DFT results

formula	theory	remark	energy at the step's foot relative to the terrace [eV]
isolated Sb(ads) at step B (triangular microfacet) of Rh(111)	r2SCAN+rVV10	the slab's magnetism may be an artefact	-0.739